Calculated properties

| Compound | Space group | Case | Theory | Remark | Result |
|---|---|---|---|---|---|
| MnP-type ZrTe | Pnma | (010) surface, 7.6 Å film | PBE | - | density of states within about 0.2 eV of the Fermi energy 0.679 states/eV per atom |
| half-Heusler NiMnSb | F-43m | (110) surface, 4.1 Å film | PBEsol | - | density of states within about 0.2 eV of the Fermi energy 0.648 states/eV per atom; max. atomic spin moment m$_s$ 3.733 μB |
| fcc Ac | - | (110)-oriented surface, 7.8-Å-thick slab | r²SCAN | doubtful | density of states within about 0.2 eV of the Fermi energy 1.656 states/eV per atom |
| Sn$_4$As$_3$ | R-3m | (10-11)-oriented surface, 10.7-Å-thick slab | PBE | - | density of states within about 0.2 eV of the Fermi energy 0.363 states/eV per atom |
| zinc-blende FeN | - | (110)-oriented surface, 22.1-Å-thick slab | RPBE | doubtful | density of states within about 0.2 eV of the Fermi energy 0.578 states/eV per atom |
| WTiO$_4$ | I-4m2 | (100)-oriented surface, 5.8-Å-thick slab | AM05 | - | density of states within about 0.2 eV of the Fermi energy 0.538 states/eV per atom |
| WV | Cmmm | - | PBE | - | density of states within about 0.2 eV of the Fermi energy 0.927 states/eV per atom; ⟨v$_F$⟩ 4.799 10⁵ m/s |
| AlRu | - | (110) film, about 8 Å thick, with Zr for the outermost Al | LDA | - | density of states within about 0.2 eV of the Fermi energy 0.744 states/eV per atom |
| theta-Ga$_2$Cu | P4/mmm | (001)-oriented surface, 17.3-Å-thick slab | rSCAN | - | density of states within about 0.2 eV of the Fermi energy 0.354 states/eV per atom |
| Ta$_2$CN | Imm2 | (100)-oriented surface, 7.4-Å-thick slab | PBEsol | - | density of states within about 0.2 eV of the Fermi energy 0.572 states/eV per atom |
| CuAu-type BiNa | - | (110)-oriented surface, 7.2-Å-thick slab | PBEsol | - | density of states within about 0.2 eV of the Fermi energy 0.906 states/eV per atom |
| Pt$_2$S$_2$SeTe | Cm | (010)-oriented surface, 7.5-Å-thick slab | LDA | - | density of states within about 0.2 eV of the Fermi energy 0.569 states/eV per atom |
| Mo$_2$W | Fmmm | (100)-oriented surface, 4.7-Å-thick slab | PBEsol | - | density of states within about 0.2 eV of the Fermi energy 1.581 states/eV per atom |
| CuCo | P6$_3$/mmc | - | PBEsol | - | density of states within about 0.2 eV of the Fermi energy 0.993 states/eV per atom; ⟨v$_F$⟩ 3.145 10⁵ m/s; spin polarization near the Fermi level -66.49 %; max. atomic spin moment m$_s$ 1.612 μB; arithmetic mean of the Voigt and Reuss shear moduli 74.96 GPa; Hill Young's modulus E$_H$ 199.6 GPa |
| InTe | P6$_3$/mmc | (10-10)-oriented surface, 7.5-Å-thick slab | LDA | doubtful | density of states within about 0.2 eV of the Fermi energy 0.462 states/eV per atom |
| Y2CSe | R-3m | (11-20) surface, 5.6 Å film | PBEsol | - | density of states within about 0.2 eV of the Fermi energy 0.595 states/eV per atom |
| FeLaSi | P4/nmm | - | PBE | - | density of states within about 0.2 eV of the Fermi energy 0.895 states/eV per atom |
| GaCuCoAs | Pmn2$_1$ | (010)-oriented surface, 11.5-Å-thick slab | r²SCAN | - | density of states within about 0.2 eV of the Fermi energy 0.538 states/eV per atom |
| fcc Ir | Fm-3m | (111) surface, 11.2 Å film | r²SCAN | - | density of states within about 0.2 eV of the Fermi energy 1.098 states/eV per atom |
| TaHfSe$_4$ | C2/m | freestanding sheet, 1-layer slab | optB88-vdW | - | density of states within about 0.2 eV of the Fermi energy 0.375 states/eV per atom |
| In$_4$CuAg | I422 | - | PBE+D3(BJ) | - | density of states within about 0.2 eV of the Fermi energy 0.408 states/eV per atom |
| ordered MoS$_{0.25}$Te$_{1.75}$ | Pm | freestanding sheet, 1-layer slab | PBE+D3(BJ) | - | density of states within about 0.2 eV of the Fermi energy 0.322 states/eV per atom |
| Mg3Cd | Pm-3m | - | r²SCAN | - | density of states within about 0.2 eV of the Fermi energy 0.361 states/eV per atom; ⟨v$_F$⟩ 10.96 10⁵ m/s |
| Al$_2$Li$_3$ | R-3m | (0001)-oriented surface, 18.8-Å-thick slab | r²SCAN | - | density of states within about 0.2 eV of the Fermi energy 0.364 states/eV per atom |